Crystal	Symmetry	Case	Method	Formation energy [eV]
Y2PtS	Cmcm	neutral Pt vacancy, Pt-rich	r2SCAN	2.7